First-principles data

Compound & Space group & System & Method & Remark & Result \\
\hline
monoclinic Y2Fe2Ga & P2/m, No. 10 & - & optB86b-vdW & - & calculated electronic band gap 0.00 eV \\
monoclinic Pb2Mg2As2O8ClF & C2, No. 5 & - & DFT-HSE06 & doubtful: the cell and its end members may not have kept one structure & E_mix (ref. PbMgAsO4F and PbMgAsO4Cl, both C2/c) 10.61 meV atom⁻¹ \\
tetragonal Rh2NiZn4 & I4/mmm, No. 139 & Al dopant on a Zn site, 1 out of 16 & vdW-DF2 & - & electronic DOS in a window of about ±0.4 eV centered on the Fermi energy 0.255 states/eV per atom \\
1T-HfTe2 & - & - & rev-vdW-DF2 & - & electronic DOS in a window of about ±0.4 eV centered on the Fermi energy 0.253 states/eV per atom \\
tetragonal Ba2TaS2Se2 & I4/mmm, No. 139 & - & DFT-PBEsol & - & softest optical mode frequency at q = 0 (negative if unstable) 61.00 cm^-1 \\
monoclinic ZnYInGeN4 & C2, No. 5 & - & DFT-PBEsol & - & volume 13.9 Å³ per atom \\
cubic ZrIrNiAl(110) surface & F-43m, No. 216 & 6.6 Å thick layer & DFT-r2SCAN & - & specific surface energy 1.74 J/m^2 \\
cubic UPdCu4 & F-43m, No. 216 & neutral Pd vacancy, pure-element reservoirs, 24-atom supercell & r2SCAN+rVV10 & doubtful: it includes the strain energy of another functional's geometry & E_form 2.92 eV \\
tetragonal ordered Hg0.5Zn0.5O(110) surface & I-42d, No. 122 & 8.8 Å thick layer & DFT-HSE06 & - & calculated min. direct gap 2.650 eV \\
Mg2NiO3 & P-3m1 & (11-20) surface, 8.9 Å film & MS-PBEl & - & net magnetization 0.33 Bohr magnetons per atom \\
tetragonal Nb2Pd(101) surface & I4/mcm, No. 140 & 7.9 Å thick layer & PET-MAD-S 1.6 (machine-learned potential) & - & specific surface energy 2.25 J/m^2 \\
CuAu-I-type MnPd & - & Mg dopant on a Mn site, 1 out of 16 & r2SCAN+rVV10 & - & electronic DOS in a window of about ±0.4 eV centered on the Fermi energy 0.317 states/eV per atom; near-EF spin polarization -1.24 %; net magnetic moment of the simulation cell (spin only) 4.562 Bohr magnetons; largest local magnetic moment (spin contribution) 4.260 Bohr magnetons \\
Ag2CdSnS2Se2 & C2 & neutral Sn interstitial, 32-atom cell, from the pure elements & vdW-DF-cx & doubtful: it includes the strain energy of another functional's geometry & E_form 0.58 eV \\
tetragonal CeNi2Ge2 & I4/mmm, No. 139 & - & v2-sregTM & - & electronic DOS in a window of about ±0.2 eV centered on the Fermi energy 1.201 states/eV per atom; near-EF spin polarization 30.80 %; largest local magnetic moment (spin contribution) 0.557 Bohr magnetons \\
monoclinic Ga2AlB2As5(010) surface & Cm, No. 8 & 7.4 Å thick layer & DFT (LDA) & - & IP 5.37 eV \\
Sc2MoSi2 & P4/mbm & - & DFT-HSE06 & - & calculated electronic band gap 0.00 eV \\
UPb2 & Cmmm & (100) surface, 4.5 Å film & DFT-r2SCAN & - & net magnetization 0.90 Bohr magnetons per atom \\
triclinic Ca2TiPb3O10 & P-1, No. 2 & - & DFT-PBEsol & - & formation enthalpy -1.88 eV per atom \\
monoclinic ordered HfTe0.5Se0.5 & Pc, No. 7 & - & mBEEF & - & formation enthalpy -0.86 eV per atom \\
trigonal Cd2Hg2SSe3(11-20) surface & P3m1, No. 156 & 4.3 Å thick layer & DFT-HSE06 & - & EA 3.65 eV \\
trigonal Ti9Al3CN2 & P-3m1, No. 164 & - & DFT-PBEsol & - & electronic DOS in a window of about ±0.4 eV centered on the Fermi energy 0.881 states/eV per atom; E_mix (ref. Ti3AlN and Ti3AlC, both Pm-3m) -0.629 meV atom⁻¹ \\
V2Sn3Se10 & C2/m & sheet, 1 layer & DFT (LDA) & - & electronic DOS in a window of about ±0.2 eV centered on the Fermi energy 0.534 states/eV per atom; near-EF spin polarization 65.97 %; largest local magnetic moment (spin contribution) 0.938 Bohr magnetons \\
tetragonal Zr3PdHg4 & I4/mmm, No. 139 & - & DFT-r2SCAN & - & volume 20.6 Å³ per atom \\
trigonal Sc2Ir3Zn(10-10) surface & P-3m1, No. 164 & 11.5 Å thick layer & BLYP & - & WF 3.05 eV \\
monoclinic Ag2HgGeS3Se & Cm, No. 8 & Ga dopant on a Hg site, 1 out of 4 & DFT-r2SCAN & doubtful & substitution energy E_sub -0.39 eV \\
monoclinic Cu2HgIn2S5(010) surface & Cm, No. 8 & 5.9 Å thick layer & DFT-HSE06 & - & EA 4.64 eV \\
SrO2 & - & (100)-oriented film, approximately 10 Å thick & rMS-RPBEl & - & EA 1.03 eV \\
trigonal TiPtS4 & P-3m1, No. 164 & Fe dopant on a Ti site, 1 out of 4 & DFT (LDA) & doubtful: it includes the strain energy of another functional's geometry & substitution energy E_sub 3.58 eV \\
hexagonal IrZnGa(10-10) surface & P-62m, No. 189 & 14.4 Å thick layer & DFT-PBEsol & - & specific surface energy 1.58 J/m^2 \\
cubic NbRu2Al & Fm-3m, No. 225 & Ge dopant on an Al site, 1 out of 8 & HSE12s & - & electronic DOS in a window of about ±0.4 eV centered on the Fermi energy 0.167 states/eV per atom \\
monoclinic Y4Ir4Ga & C2/m, No. 12 & neutral Ir vacancy (10-fold site), pure-element reservoirs, 27-atom supercell & DFT-PBEsol & - & E_form 1.49 eV \\
tetragonal Ti6CuZn & P4/mmm, No. 123 & neutral Ti vacancy (next to 8 Ti and 4 Zn), pure-element reservoirs, 32-atom supercell & BEEF-vdW & doubtful: it includes the strain energy of another functional's geometry & E_form 2.04 eV \\